Crystal; Symmetry; Case; Method; Remark; Result; measured
rhombohedral GaAlPAs; R3m; [0001] axis strained uniaxially by -2%; GFN1-xTB (tight binding); -; softest optical mode frequency at q = 0 (negative if unstable) 56.87 1/cm; -
monoclinic MgCd2AsClI2; Pm; -; r²SCAN+D3(BJ); -; theoretical band gap 1.48 eV; -
orthorhombic K2TlPO4; Imm2; -; r²SCAN+D3(BJ)-ATM; -; "softest optical mode frequency at q = 0 (negative if unstable) 50.10 1/cm; mean high-frequency relative permittivity 3.049; isotropically averaged refractive index n(λ → ∞) 1.746"; -
1T-NbTe2; P-3m1; -; PBEsol+DMFT; -; "largest long-lived d-shell local moment in the paramagnetic state 0.205 μB; highest instantaneous on-site magnetic moment of the d electrons 1.774 μB; quasiparticle mass enhancement factor m*/m_b 1.151"; -
Co2Al2Ge; P-3m1; -; optB88-vdW; -; formation energy -0.43 eV per atom; -
orthorhombic TaNb2P3; Imm2; -; r²SCAN+rVV10; -; formation energy -1.10 eV per atom; -
cubic ZrTaHf2; Fm-3m; -; PBEsol; -; formation energy 0.16 eV per atom; -
LaAuSO2; P21; -1.2% biaxial strain in the (001) plane; HSE06; -; "lattice parameter along the a axis 3.998 angstrom; unit-cell parameter b 6.762 angstrom; unit-cell edge length c 7.591 angstrom; density ρ 6.601 g/cc; average nearest-neighbor distance 2.128 angstrom; shortest S–neighbor distance in the first coordination shell 2.313 angstrom"; -
monoclinic MgSnO3; P21/m; -; QSGW; -; theoretical band gap 5.76 eV; MgSnO3 (phase not stated): optical gap 3.38 eV (film, direct allowed, spray-deposited from 1:1 Mg:Sn solution, annealed at 500 C, Tauc plot)
monoclinic ZnCdP4; Pc; +1.5% shear deformation between [010] and [001]; PBEsol; -; "softest optical mode frequency at q = 0 (negative if unstable) 65.83 1/cm; mean high-frequency relative permittivity 10.28; isotropically averaged refractive index n(λ → ∞) 3.205"; -
rhombohedral TlMgZnBO3Br2; R3; -; r2SCAN; -; direction-averaged hole mass m_h (harmonic mean) 2.643 mₑ; -
triclinic BiSb3P4S4; P1; -; LAK; doubtful: it includes the strain energy of another functional's geometry; formation energy -0.08 eV per atom; -